Formula & Symmetry & Method & Result \\
\hline
Nb$_2$PdS$_5$ & C2/m & r2SCAN meta-GGA & C$_{44}$ 23.0 GPa; C$_{55}$ 1.2 GPa; C$_{66}$ 33.2 GPa; C$_{15}$ -1.4 GPa; C$_{25}$ -0.4 GPa; C$_{35}$ 2.7 GPa \\
Sr$_2$SnO$_4$ & Pbam & r2SCAN meta-GGA & C$_{44}$ 66.8 GPa; C$_{55}$ 43.1 GPa; C$_{66}$ 63.6 GPa \\
Sr$_2$CuF$_8$ & P$\bar{1}$ & r2SCAN meta-GGA & C$_{24}$ 0.6 GPa; C$_{25}$ 1.9 GPa; C$_{26}$ -11.4 GPa; C$_{34}$ 10.5 GPa; C$_{35}$ 9.3 GPa; C$_{36}$ -14.8 GPa \\
SrAu$_2$Si$_2$ & I4/mmm & r2SCAN meta-GGA & C$_{11}$ 99.2 GPa; C$_{12}$ 68.1 GPa; C$_{13}$ 69.1 GPa; C$_{33}$ 117 GPa; C$_{44}$ 24.5 GPa; C$_{66}$ 17.6 GPa \\
Ag2AuSiTe4 & I-42m & r²SCAN+rVV10 & C$_{11}$ 61.7 GPa; C$_{12}$ 48.9 GPa; C$_{13}$ 51.1 GPa; C$_{33}$ 64.4 GPa; C$_{44}$ 16.2 GPa; C$_{66}$ 18.9 GPa \\
Sc$_4$AuPSe$_2$ & P2/m & r2SCAN meta-GGA & C$_{11}$ 141 GPa; C$_{12}$ 49.0 GPa; C$_{13}$ 73.6 GPa; C$_{22}$ 151 GPa; C$_{23}$ 66.6 GPa; C$_{33}$ 122 GPa \\
LiCo$_2$Ge & Fm$\bar{3}$m & r2SCAN meta-GGA & C$_{11}$ 233 GPa; C$_{12}$ 79.4 GPa; C$_{44}$ 130 GPa \\
La$_4$GaSn$_3$ & Pmm2 & r2SCAN meta-GGA & C$_{44}$ 27.7 GPa; C$_{55}$ 20.2 GPa; C$_{66}$ 61.9 GPa \\
M-SmTaO$_4$ & - & r2SCAN meta-GGA & C$_{44}$ 71.2 GPa; C$_{55}$ 82.1 GPa; C$_{66}$ 62.8 GPa; C$_{15}$ 19.7 GPa; C$_{25}$ -1.2 GPa; C$_{35}$ -23.1 GPa \\
Cu$_3$Zn$_7$ & C2/m & r2SCAN meta-GGA & C$_{46}$ 3.6 GPa \\
Ba$_2$MoO$_5$ & Pna2$_1$ & r2SCAN meta-GGA & C$_{11}$ 95.8 GPa; C$_{12}$ 60.2 GPa; C$_{13}$ 20.0 GPa; C$_{22}$ 157 GPa; C$_{23}$ 61.9 GPa; C$_{33}$ 119 GPa \\
Hg2ZnSe3 & Cc & r²SCAN+rVV10 & C$_{11}$ 85.3 GPa; C$_{12}$ 46.6 GPa; C$_{13}$ 40.2 GPa; C$_{22}$ 87.5 GPa; C$_{23}$ 40.7 GPa; C$_{33}$ 90.3 GPa \\
BPS$_4$ & P222 & r²SCAN+rVV10 & C$_{11}$ 101 GPa; C$_{12}$ -1.0 GPa; C$_{13}$ 10.5 GPa; C$_{22}$ 101 GPa; C$_{23}$ 10.4 GPa; C$_{33}$ 14.6 GPa \\
Ta$_3$MoCo$_2$ & Fmm2 & r2SCAN meta-GGA & C$_{44}$ 91.7 GPa; C$_{55}$ 92.0 GPa; C$_{66}$ 97.3 GPa \\
InGaS2 & C2/c & r²SCAN+rVV10 & C$_{46}$ -4.5 GPa \\
Sc$_3$PdGa$_2$AlGe$_2$ & Amm2 & r2SCAN meta-GGA & C$_{44}$ 45.8 GPa; C$_{55}$ 84.2 GPa; C$_{66}$ 77.7 GPa \\
Ca$_3$Pt$_8$Au & R3m & r2SCAN meta-GGA & C$_{11}$ 255 GPa; C$_{12}$ 115 GPa; C$_{13}$ 100 GPa; C$_{33}$ 267 GPa; C$_{44}$ 56.4 GPa; C$_{14}$ -12.2 GPa \\
Mo3AlB4 & Pmmm & r2SCAN meta-GGA & C$_{44}$ 157 GPa; C$_{55}$ 164 GPa; C$_{66}$ 187 GPa \\
NiPtCuGa & Pmmm & r2SCAN meta-GGA & C$_{44}$ 104 GPa; C$_{55}$ 91.5 GPa; C$_{66}$ 113 GPa \\
CoPd$_2$O$_6$ & P$\bar{3}$1m & r²SCAN+U+rVV10 & C$_{11}$ 351 GPa; C$_{12}$ 90.1 GPa; C$_{13}$ 28.4 GPa; C$_{33}$ 47.9 GPa; C$_{44}$ 17.3 GPa; C$_{15}$ 12.1 GPa \\
Ba$_2$GeP$_2$ & P2$_1$/c & r²SCAN+rVV10 & C$_{11}$ 79.6 GPa; C$_{12}$ 25.9 GPa; C$_{13}$ 15.9 GPa; C$_{22}$ 75.2 GPa; C$_{23}$ 22.6 GPa; C$_{33}$ 95.9 GPa \\
Hf$_2$IrPd & C2/m & r2SCAN meta-GGA & C$_{44}$ 53.3 GPa; C$_{55}$ 58.1 GPa; C$_{66}$ 50.4 GPa; C$_{15}$ 4.8 GPa; C$_{25}$ -14.1 GPa; C$_{35}$ 0.8 GPa \\
Zn2TiWO6 & R3 & r²SCAN+U & C$_{11}$ 324 GPa; C$_{12}$ 189 GPa; C$_{13}$ 158 GPa; C$_{33}$ 286 GPa; C$_{44}$ 10.3 GPa; C$_{14}$ 3.0 GPa \\
C$_{10}$H$_8$BrN$_3$O$_2$ & P$\bar{1}$ & r²SCAN+rVV10 & C$_{44}$ 6.6 GPa; C$_{55}$ 3.8 GPa; C$_{66}$ 3.0 GPa; C$_{14}$ 1.6 GPa; C$_{15}$ -0.5 GPa; C$_{16}$ -0.5 GPa \\
Ba$_2$AgZn$_2$ & C2/m & r2SCAN meta-GGA & C$_{46}$ -0.5 GPa \\
NdTiO$_3$ & Pnma & r²SCAN+U & C$_{44}$ 74.2 GPa; C$_{55}$ 75.1 GPa; C$_{66}$ 87.1 GPa \\
PdNF & P$\bar{1}$ & r²SCAN+rVV10 & C$_{45}$ -6.4 GPa; C$_{46}$ 11.1 GPa; C$_{56}$ -4.5 GPa \\
Sr2MgZn3Ga4 & P-4m2 & r2SCAN meta-GGA & C$_{11}$ 98.9 GPa; C$_{12}$ 20.8 GPa; C$_{13}$ 39.7 GPa; C$_{33}$ 94.4 GPa; C$_{44}$ 40.2 GPa; C$_{66}$ 32.4 GPa \\
La$_2$Pd$_6$Cu & C2/m & r2SCAN meta-GGA & C$_{11}$ 170 GPa; C$_{12}$ 99.0 GPa; C$_{13}$ 89.5 GPa; C$_{22}$ 178 GPa; C$_{23}$ 99.2 GPa; C$_{33}$ 144 GPa \\
TaVW$_6$ & Cmmm & r2SCAN meta-GGA & C$_{44}$ 150 GPa; C$_{55}$ 114 GPa; C$_{66}$ 117 GPa \\
Ti$_3$IrS$_6$ & R$\bar{3}$ & r2SCAN meta-GGA & C$_{15}$ -2.6 GPa \\
BaBi$_2$F$_{12}$ & P1 & r²SCAN+rVV10 & C$_{44}$ 15.5 GPa; C$_{55}$ 11.2 GPa; C$_{66}$ 6.9 GPa; C$_{14}$ 1.0 GPa; C$_{15}$ -5.0 GPa; C$_{16}$ 1.7 GPa \\